First-principles data

When La-doped polar orthorhombic (Pca2_1) ZrO₂ with La on 6.25% of cation sites, compensating vacancies on 1.56% and uncompensated vacancies on 1.56% of the O sites (unstressed, one Zr₃₀La₂O₆₂ special quasi-random structure, single-domain, long axis labelled 1, positive 3 along the polarization relative to the fluorite parent phase) is calculated with HSE06 (remark: not checked against measurements), the 33 component of the piezoelectric strain tensor d is -2.2 pm/V, the 31 component of the piezoelectric strain tensor d is -4.5 pm/V, the 32 component of the piezoelectric strain tensor d is -3.0 pm/V, the 15 component of the piezoelectric strain tensor d is -5.6 pm/V, the 24 component of the piezoelectric strain tensor d is 6.8 pm/V and the effective d33,f of a film clamped by its substrate, along c is -4.33 pm/V.
When polar orthorhombic (Pca21) Hf0.5Zr0.5O2 with Ge on 18.8% of the cation sites (stress-free, one quasi-random Hf13Zr13Ge6O64 cell, single domain, axis 1 the long one and 3 along the polarization as counted from fluorite) is calculated with LDA (remark: not checked against measurements), the 33 component of the piezoelectric strain tensor d is -1.5 pm/V, the 31 component of the piezoelectric strain tensor d is -7.0 pm/V, the 32 component of the piezoelectric strain tensor d is -3.1 pm/V, the 15 component of the piezoelectric strain tensor d is -15.1 pm/V, the 24 component of the piezoelectric strain tensor d is 20.6 pm/V and the effective d33,f of a film clamped by its substrate, along c is -4.29 pm/V.
We ran r2SCAN+rVV10 on wurtzite Al₀.₆₇Sc₀.₃₃N alloyed with In at 16.7% of the cation sites (cell and ions relaxed to zero stress, one Al₂₄Sc₁₆In₈N₄₈ SQS cell, single ferroelectric domain) (remark: this method missed its lab check) and found that its 33 component of the piezoelectric strain tensor d is 20.5 pm/V, its 31 component of the piezoelectric strain tensor d is -7.8 pm/V, its 15 component of the piezoelectric strain tensor d is -3.2 pm/V and its effective d33,f of a film clamped by its substrate, along c is 10.98 pm/V.
When polar orthorhombic (Pca21) HfO₂ with Lu on 3.12% of the cation sites and Nb on 3.12% of the cation sites (unstressed, one Hf₃₀LuNbO₆₄ special quasi-random structure, single-domain, long axis labelled 1, positive 3 along the polarization relative to the fluorite parent phase) is calculated with HSE06 (remark: not checked against measurements), the 33 component of the piezoelectric strain tensor d is -1.6 pm/V, the 31 component of the piezoelectric strain tensor d is -4.5 pm/V, the 32 component of the piezoelectric strain tensor d is -1.5 pm/V, the 15 component of the piezoelectric strain tensor d is -3.7 pm/V, the 24 component of the piezoelectric strain tensor d is 5.8 pm/V and the effective d33,f of a film clamped by its substrate, along c is -3.21 pm/V.
We ran r2SCAN on wurtzite Al₀.₇₅Sc₀.₂₅N alloyed with In at 2.08% of the cation sites (cell and ions relaxed to zero stress, one Al₃₅Sc₁₂InN₄₈ SQS cell, single ferroelectric domain) (remark: the same calculation in r2SCAN+rVV10 missed its lab check) and found that its 33 component of the piezoelectric strain tensor d is 13.1 pm/V, its 31 component of the piezoelectric strain tensor d is -4.9 pm/V, its 15 component of the piezoelectric strain tensor d is -2.6 pm/V and its effective d33,f of a film clamped by its substrate, along c is 8.22 pm/V.
We ran r2SCAN on GaN (wurtzite), Li content 4.17% and P content 4.17% of cation sites (cell and ions relaxed to zero stress, one Ga₄₄Li₂P₂N₄₈ SQS cell, single ferroelectric domain) (remark: the same calculation in r2SCAN+rVV10 missed its lab check) and found that its 33 component of the piezoelectric strain tensor d is 2.5 pm/V, its 31 component of the piezoelectric strain tensor d is -1.3 pm/V, its 15 component of the piezoelectric strain tensor d is -2.8 pm/V and its effective d33,f of a film clamped by its substrate, along c is 1.85 pm/V.
When wurtzite AlN with 8.33% Mg on the cation sublattice and 8.33% O on the anion sublattice (cell and ions relaxed to zero stress, one Al₄₄Mg₄N₄₄O₄ SQS cell, single ferroelectric domain) is calculated with LDA (remark: the same calculation in r2SCAN+rVV10 missed its lab check), the 33 component of the piezoelectric strain tensor d is 7.2 pm/V, the 31 component of the piezoelectric strain tensor d is -3.0 pm/V, the 15 component of the piezoelectric strain tensor d is -3.5 pm/V and the effective d33,f of a film clamped by its substrate, along c is 5.19 pm/V.
We ran PBEsol on wurtzite Al0.75Sc0.25N with Be on 12.5% of the cation sites and compensating vacancies on 4.17% of the N sites (stress-free, one quasi-random Al30Sc12Be6N46 cell, single domain) (remark: the same calculation in r2SCAN+rVV10 missed its lab check; functionals disagree widely) and found that its 33 component of the piezoelectric strain tensor d is 25.1 pm/V and its effective d33,f of a film clamped by its substrate, along c is 13.58 pm/V.
When wurtzite GaN alloyed with Er at 4.17% of the cation sites (cell and ions relaxed to zero stress, one Ga₄₆Er₂N₄₈ SQS cell, single ferroelectric domain) is calculated with r2SCAN+rVV10 (remark: this method missed its lab check), the 33 component of the piezoelectric strain tensor d is 3.4 pm/V, the 31 component of the piezoelectric strain tensor d is -1.7 pm/V, the 15 component of the piezoelectric strain tensor d is -3.5 pm/V and the effective d33,f of a film clamped by its substrate, along c is 2.40 pm/V.
When wurtzite GaN with B on 2.08% of the cation sites (stress-free, one quasi-random Ga47BN48 cell, single domain) is calculated with r2SCAN+rVV10 (remark: this method missed its lab check), the 33 component of the piezoelectric strain tensor d is 2.5 pm/V, the 31 component of the piezoelectric strain tensor d is -1.3 pm/V, the 15 component of the piezoelectric strain tensor d is -3.0 pm/V and the effective d33,f of a film clamped by its substrate, along c is 1.87 pm/V.
When Pca2₁ HfO₂ with 9.38% Ni on cation sites, compensated by vacancies on 4.69% of O sites (unstressed, one Hf₂₉Ni₃O₆₁ special quasi-random structure, single-domain, long axis labelled 1, positive 3 along the polarization relative to the fluorite parent phase) is calculated with PBEsol (remark: not checked against measurements; the gap is narrow, which makes responses unsure), the 33 component of the piezoelectric strain tensor d is -1.9 pm/V, the 31 component of the piezoelectric strain tensor d is -0.3 pm/V, the 32 component of the piezoelectric strain tensor d is -1.3 pm/V, the 15 component of the piezoelectric strain tensor d is 0.6 pm/V, the 24 component of the piezoelectric strain tensor d is 16.0 pm/V and the effective d33,f of a film clamped by its substrate, along c is -2.53 pm/V.
We ran r2SCAN on Pca21-phase Hf₀.₅Zr₀.₅O₂ with tin on 6.25% of its cation sites and charge-uncompensated vacancies on 1.56% of its O sites (unstressed, one Hf₁₅Zr₁₅Sn₂O₆₃ special quasi-random structure, single-domain, long axis labelled 1, positive 3 along the polarization relative to the fluorite parent phase) (remark: not checked against measurements) and found that its 33 component of the piezoelectric strain tensor d is -1.6 pm/V, its 31 component of the piezoelectric strain tensor d is -6.0 pm/V, its 32 component of the piezoelectric strain tensor d is -2.5 pm/V, its 15 component of the piezoelectric strain tensor d is -5.1 pm/V, its 24 component of the piezoelectric strain tensor d is 7.2 pm/V and its effective d33,f of a film clamped by its substrate, along c is -3.77 pm/V.
We ran HSE06 on wurtzite GaN with Ca on 16.7% of the cation sites and Ge on 16.7% of the cation sites (stress-free, one quasi-random Ga32Ca8Ge8N48 cell, single domain) (remark: the same calculation in r2SCAN+rVV10 missed its lab check) and found that its 33 component of the piezoelectric strain tensor d is 4.2 pm/V, its 31 component of the piezoelectric strain tensor d is -2.1 pm/V, its 15 component of the piezoelectric strain tensor d is -3.8 pm/V and its effective d33,f of a film clamped by its substrate, along c is 2.74 pm/V.
When GaN (wurtzite), Ca content 4.17% and Hf content 4.17% of cation sites (cell and ions relaxed to zero stress, one Ga₄₄Ca₂Hf₂N₄₈ SQS cell, single ferroelectric domain) is calculated with r2SCAN (remark: the same calculation in r2SCAN+rVV10 missed its lab check), the 33 component of the piezoelectric strain tensor d is 3.8 pm/V, the 31 component of the piezoelectric strain tensor d is -1.8 pm/V, the 15 component of the piezoelectric strain tensor d is -3.2 pm/V and the effective d33,f of a film clamped by its substrate, along c is 2.73 pm/V.
When GaN (wurtzite), Ca content 4.17% and Zr content 4.17% of cation sites (cell and ions relaxed to zero stress, one Ga₄₄Ca₂Zr₂N₄₈ SQS cell, single ferroelectric domain) is calculated with PBEsol (remark: the same calculation in r2SCAN+rVV10 missed its lab check), the 33 component of the piezoelectric strain tensor d is 4.4 pm/V, the 31 component of the piezoelectric strain tensor d is -2.0 pm/V, the 15 component of the piezoelectric strain tensor d is -3.7 pm/V and the effective d33,f of a film clamped by its substrate, along c is 3.06 pm/V.
When polar orthorhombic (Pca21) ZrO2 with S on 6.25% of the anion sites (mechanically free, Zr₃₂O₆₀S₄ cell, monodomain, long axis as 1, polarization as 3, sign of P taken from the fluorite reference) is calculated with r2SCAN (remark: not checked against measurements), the 33 component of the piezoelectric strain tensor d is -2.6 pm/V, the 31 component of the piezoelectric strain tensor d is -1.1 pm/V, the 32 component of the piezoelectric strain tensor d is -5.9 pm/V, the 15 component of the piezoelectric strain tensor d is -4.5 pm/V, the 24 component of the piezoelectric strain tensor d is 10.0 pm/V and the effective d33,f of a film clamped by its substrate, along c is -5.12 pm/V.
When AlN (wurtzite), Ca content 12.5% and Ge content 12.5% of cation sites (cell and ions relaxed to zero stress, one Al₃₆Ca₆Ge₆N₄₈ SQS cell, single ferroelectric domain) is calculated with r2SCAN+rVV10 (remark: this method missed its lab check), the 33 component of the piezoelectric strain tensor d is 6.0 pm/V, the 31 component of the piezoelectric strain tensor d is -2.5 pm/V, the 15 component of the piezoelectric strain tensor d is -3.8 pm/V and the effective d33,f of a film clamped by its substrate, along c is 4.30 pm/V.
When Pca2₁ Hf₀.₅Zr₀.₅O₂ with 3.12% Ba on cation sites, compensated by vacancies on 1.56% of O sites (unstressed, one Zr₁₆Hf₁₅BaO₆₃ special quasi-random structure, single-domain, long axis labelled 1, positive 3 along the polarization relative to the fluorite parent phase) is calculated with LDA (remark: not checked against measurements), the 33 component of the piezoelectric strain tensor d is -3.2 pm/V, the 31 component of the piezoelectric strain tensor d is -0.8 pm/V, the 32 component of the piezoelectric strain tensor d is -3.3 pm/V, the 15 component of the piezoelectric strain tensor d is -1.9 pm/V, the 24 component of the piezoelectric strain tensor d is 7.5 pm/V and the effective d33,f of a film clamped by its substrate, along c is -4.59 pm/V.
We ran HSE06 on wurtzite GaN alloyed with B at 16.7% of the cation sites (cell and ions relaxed to zero stress, one Ga₄₀B₈N₄₈ SQS cell, single ferroelectric domain) (remark: the same calculation in r2SCAN+rVV10 missed its lab check; functionals disagree widely) and found that its 33 component of the piezoelectric strain tensor d is 0.9 pm/V and its effective d33,f of a film clamped by its substrate, along c is 0.41 pm/V.
When orthorhombic Pca2_1 HfO₂ with Y and Ti on 12.5% and 6.25% of the cation sites and compensating V_O on 3.12% of the O sites (unstressed, one Hf₂₆Y₄Ti₂O₆₂ special quasi-random structure, single-domain, long axis labelled 1, positive 3 along the polarization relative to the fluorite parent phase) is calculated with LDA (remark: not checked against measurements; the polar phase is strongly distorted), the 33 component of the piezoelectric strain tensor d is -1.3 pm/V, the 31 component of the piezoelectric strain tensor d is 0.0 pm/V, the 32 component of the piezoelectric strain tensor d is -1.0 pm/V, the 15 component of the piezoelectric strain tensor d is 1.1 pm/V, the 24 component of the piezoelectric strain tensor d is 10.3 pm/V and the effective d33,f of a film clamped by its substrate, along c is -1.62 pm/V.
When wurtzite Al₀.₆₇Sc₀.₃₃N alloyed with Gd at 16.7% of the cation sites (cell and ions relaxed to zero stress, one Al₂₄Sc₁₆Gd₈N₄₈ SQS cell, single ferroelectric domain) is calculated with HSE06 (remark: the same calculation in r2SCAN+rVV10 missed its lab check), the 33 component of the piezoelectric strain tensor d is 33.5 pm/V, the 31 component of the piezoelectric strain tensor d is -12.8 pm/V, the 15 component of the piezoelectric strain tensor d is -2.8 pm/V and the effective d33,f of a film clamped by its substrate, along c is 15.22 pm/V.
When wurtzite AlN in which Ca replaces 12.5% of the cations and 4.17% of the N sites are left vacant for charge compensation (cell and ions relaxed to zero stress, one Al₄₂Ca₆N₄₆ SQS cell, single ferroelectric domain) is calculated with PBEsol (remark: the same calculation in r2SCAN+rVV10 missed its lab check), the 33 component of the piezoelectric strain tensor d is 10.4 pm/V, the 31 component of the piezoelectric strain tensor d is -4.4 pm/V, the 15 component of the piezoelectric strain tensor d is -4.9 pm/V and the effective d33,f of a film clamped by its substrate, along c is 6.94 pm/V.
When Ga-doped wurtzite ZnO with Ga on 8.33% of cation sites and charge-compensating vacancies on 4.17% of cation sites (cell and ions relaxed to zero stress, one Zn₄₂Ga₄O₄₈ SQS cell, single ferroelectric domain) is calculated with HSE06 (remark: the same calculation in r2SCAN+rVV10 missed its lab check), the 33 component of the piezoelectric strain tensor d is 10.7 pm/V, the 31 component of the piezoelectric strain tensor d is -5.0 pm/V, the 15 component of the piezoelectric strain tensor d is -9.8 pm/V and the effective d33,f of a film clamped by its substrate, along c is 6.00 pm/V.
We ran PBEsol on polar orthorhombic (Pca21) ZrO2 with Lu on 3.12% of the cation sites and Ta on 3.12% of the cation sites (stress-free, one quasi-random Zr30LuTaO64 cell, single domain, axis 1 the long one and 3 along the polarization as counted from fluorite) (remark: not checked against measurements) and found that its 33 component of the piezoelectric strain tensor d is -2.5 pm/V, its 31 component of the piezoelectric strain tensor d is -2.6 pm/V, its 32 component of the piezoelectric strain tensor d is -2.9 pm/V, its 15 component of the piezoelectric strain tensor d is -3.1 pm/V, its 24 component of the piezoelectric strain tensor d is 9.6 pm/V and its effective d33,f of a film clamped by its substrate, along c is -4.28 pm/V.